Simulation summary

1. Bi4Te3Se3, neutral V_Te center (3-fold site) in a sheet, cell size N_atoms = 20: RPBE+D3 (remark: doubtful) VBM depth below vacuum 4.97 eV
2. B2PSb in P3m1: DFT (PBEsol) average volume per atom 14.6 Å^3/atom
3. GeHf5N8 in Pm, neutral V_N center (site 8 of 8), cell size N_atoms = 28: AM05 theoretical largest spacing between adjacent energy levels near the Fermi level 0.725 eV, theoretical gap between the highest occupied and lowest unoccupied levels 0.000 eV
4. antimony tritelluride in R-3m, 2D slab, 1 ML: r2SCAN+D4 VBM depth below vacuum 5.01 eV
5. niobium disilicide in P3_212, neutral Si_Nb center, cell size N_atoms = 27: r2SCAN meta-GGA mean outward NN displacement Δr around the defect 0.014 angstrom, maximum change in position of a host atom 0.313 angstrom
6. (11-20)-oriented CuPt-ordered In2AsSb surface in R3m, film thickness 11.1 Å: DFT (PBE) electron affinity (EA) 4.10 eV
7. MoSi2-type AlAu2 in I4/mmm, (001) surface, 17.5 Å film: DFT (PBE) (remark: doubtful: it includes the strain energy of another functional's geometry) γ_surf 1.07 J m-2
8. (010)-oriented CoFe3 surface in Cmmm, film thickness 5.9 Å: DFT (PBEsol) degree of spin polarisation around E_F -52.31 %, largest single-site spin moment (m_max) 2.691 μ_B